LDA gives Y₈O₃N (No. 21) (remark: doubtful: it includes the strain energy of another functional's geometry) an Y₂O–Y₂N mixing energy (I41/amd endmembers as reference) of -11.81 meV per atom.